crystal	case	method	remark	Ge 3d5/2 core-level binding energy (CLBE, from the surface's pre-adsorption vacuum level, aligned to one measured peak) [eV]	XPS chemical shift of Ge 3d5/2 from the substrate component [eV]	Ge 3d5/2 XPS shift due to initial-state effects, measured from the substrate's own peak [eV]	final-state contribution to the Ge 3d5/2 core-level shift relative to the substrate peak [eV]
Si0.5Ge0.5(100)-(2×1), with one Cl on each dimer atom	surface Ge atom (bonded to H and 3 Si; 2.0 Å below the adsorbate-free surface's top heavy atom) beside reacted SiH3(NiPr2) (split into C6H16ClNSi (with Cl from the slab, with no bond to the surface) and H (on Ge)), coverage 0.82 per nm²	r2SCAN ΔSCF on r2SCAN+rVV10 geometries	its lab check passed, but had no case like this; one random arrangement of the alloy; a 3p hole stands in for the 3d one; other products may be lower	35.07	0.09	-0.13	0.22
Ge(100)-p(2×2) (clean, buckled dimers)	surface Ge atom (bonded to 3 Ge, and to Mo of the adsorbate; 1.8 Å below the adsorbate-free surface's top heavy atom) beside the adsorbed product of the step MoO2Cl* → MoO2* + Cl* (earlier: MoO2Cl2 dissociates at its bond to Cl), adsorbed at a surface density of 0.78 × 10¹⁴ per cm²	r2SCAN ΔSCF on r2SCAN+rVV10 geometries	its lab check passed, but had no case like this; a 3p hole stands in for the 3d one; the product may have lower forms	33.52	-0.28	-0.27	-0.01